We ran r²SCAN shifted to the HSE06 gap on orthorhombic Ca2PaN3 (Immm) and found that its theoretical E_onset − Eg is 0.40 eV, its direct optical absorption onset E_onset at 10 μm⁻¹ is 3.48 eV, its α_direct at λ = 589 nm is 0.00 per μm and its ideal solar cell efficiency η (thickness L = 0.5 μm, direct absorption) is 8.3 %.
We ran r²SCAN+rVV10 shifted to the HSE06 gap on orthorhombic KPu2Br5 (Immm) and found that its theoretical E_onset − Eg is 0.02 eV, its direct optical absorption onset E_onset at 10 μm⁻¹ is 0.83 eV, its α_direct at λ = 589 nm is 3.1 per μm and its ideal solar cell efficiency η (thickness L = 0.5 μm, direct absorption) is 24.5 %.
When monoclinic Cs2Pr2PaS6 (C2/m) is calculated with r²SCAN+rVV10 shifted to the HSE06 gap (remark: 4f levels left out), the theoretical E_onset − Eg is 0.07 eV, the direct optical absorption onset E_onset at 10 μm⁻¹ is 2.10 eV, the α_direct at λ = 589 nm is 11 per μm and the ideal solar cell efficiency η (thickness L = 0.5 μm, direct absorption) is 21.7 %.
When rhombohedral Sr3EuIrO6 (R-3c) is calculated with r²SCAN shifted to the HSE06 gap, the theoretical E_onset − Eg is 0.02 eV, the direct optical absorption onset E_onset at 10 μm⁻¹ is 2.22 eV and the ideal solar cell efficiency η (thickness L = 0.5 μm, direct absorption) is 25.1 %.
When LaBiSe3 (Pnma) is calculated with r²SCAN+rVV10 shifted to the HSE06 gap, the theoretical E_onset − Eg is 0.30 eV, the direct optical absorption onset E_onset at 10 μm⁻¹ is 2.34 eV, the α_direct at λ = 589 nm is 1.3 per μm and the ideal solar cell efficiency η (thickness L = 0.5 μm, direct absorption) is 20.9 %.
We ran r²SCAN+rVV10 shifted to the HSE06 gap on monoclinic gallium(II) selenide (C2/m) and found that its theoretical E_onset − Eg is 0.80 eV, its direct optical absorption onset E_onset at 10 μm⁻¹ is 3.29 eV, its α_direct at λ = 589 nm is 0.00 per μm and its ideal solar cell efficiency η (thickness L = 0.5 μm, direct absorption) is 9.6 %.
We ran r²SCAN+rVV10 shifted to the HSE06 gap on trigonal InGeSe3 (P-31m) and found that its theoretical E_onset − Eg is 0.68 eV, its direct optical absorption onset E_onset at 10 μm⁻¹ is 2.60 eV, its α_direct at λ = 589 nm is 1.4 per μm and its ideal solar cell efficiency η (thickness L = 0.5 μm, direct absorption) is 13.5 %.
We ran r²SCAN shifted to the HSE06 gap on EuBeH4 (Pnma) and found that its theoretical E_onset − Eg is 0.00 eV, its direct optical absorption onset E_onset at 10 μm⁻¹ is 1.98 eV, its α_direct at λ = 589 nm is 22 per μm and its ideal solar cell efficiency η (thickness L = 0.5 μm, direct absorption) is 25.2 %.
We ran r²SCAN shifted to the HSE06 gap on Rb3KRu2O8 (P-3m1) and found that its theoretical E_onset − Eg is 0.06 eV, its direct optical absorption onset E_onset at 10 μm⁻¹ is 2.84 eV, its α_direct at λ = 589 nm is 0.00 per μm and its ideal solar cell efficiency η (thickness L = 0.5 μm, direct absorption) is 5.9 %.
When orthorhombic RbY2AgSe4 (Cmcm) is calculated with r²SCAN+rVV10 shifted to the HSE06 gap, the theoretical E_onset − Eg is 0.40 eV, the direct optical absorption onset E_onset at 10 μm⁻¹ is 3.50 eV, the α_direct at λ = 589 nm is 0.00 per μm and the ideal solar cell efficiency η (thickness L = 0.5 μm, direct absorption) is 11.3 %.
When orthorhombic Ba5TiN4F2 (Amm2) is calculated with r²SCAN shifted to the HSE06 gap, the theoretical E_onset − Eg is 0.22 eV, the direct optical absorption onset E_onset at 10 μm⁻¹ is 2.93 eV, the α_direct at λ = 589 nm is 2.8 per μm and the ideal solar cell efficiency η (thickness L = 0.5 μm, direct absorption) is 22.8 %.
We ran r²SCAN shifted to the HSE06 gap on monoclinic Ag2Cr2PS6 (C2/m) and found that its theoretical E_onset − Eg is 0.15 eV, its direct optical absorption onset E_onset at 10 μm⁻¹ is 1.94 eV, its α_direct at λ = 589 nm is 31 per μm and its ideal solar cell efficiency η (thickness L = 0.5 μm, direct absorption) is 25.8 %.
When monoclinic Li2PbGeSe4 (Cm) is calculated with r²SCAN shifted to the HSE06 gap + spin-orbit coupling, the theoretical E_onset − Eg is 0.18 eV, the direct optical absorption onset E_onset at 10 μm⁻¹ is 2.53 eV, the α_direct at λ = 589 nm is 3.1 per μm and the ideal solar cell efficiency η (thickness L = 0.5 μm, direct absorption) is 19.6 %.
When C24H30S2Se4 (P-1) is calculated with r²SCAN+rVV10 shifted to the HSE06 gap, the theoretical E_onset − Eg is 0.46 eV, the direct optical absorption onset E_onset at 10 μm⁻¹ is 2.25 eV, the α_direct at λ = 589 nm is 0.83 per μm and the ideal solar cell efficiency η (thickness L = 0.5 μm, direct absorption) is 14.2 %.
We ran r²SCAN+rVV10 shifted to the HSE06 gap on orthorhombic C15H14N2 (Fdd2) and found that its theoretical E_onset − Eg is 0.06 eV, its direct optical absorption onset E_onset at 10 μm⁻¹ is 3.03 eV, its α_direct at λ = 589 nm is 0.00 per μm and its ideal solar cell efficiency η (thickness L = 0.5 μm, direct absorption) is 3.3 %.
When trigonal Np2N2Se (P-3m1) is calculated with r²SCAN shifted to the HSE06 gap, the theoretical E_onset − Eg is 0.26 eV, the direct optical absorption onset E_onset at 10 μm⁻¹ is 2.10 eV, the α_direct at λ = 589 nm is 12 per μm and the ideal solar cell efficiency η (thickness L = 0.5 μm, direct absorption) is 22.3 %.